DFT results

crystal	space group	system	method	result
zincite (zinc oxide)	-	S$_{\mathrm{O}}$–Mg$_{\mathrm{Zn}}$ center	HSE06	pair binding energy (positive if bound) for Mg$_{\mathrm{Zn}}^{0}$ + S$_{\mathrm{O}}^{0}$ → (Mg$_{\mathrm{Zn}}$-S$_{\mathrm{O}}$)$^{0}$ -0.31 eV
Sr$_2$RhN (001) surface	No. 123	top layer a half layer of Rh, then Sr$_2$N	r2SCAN+rVV10	surface energy per unit area 1.2 J m⁻²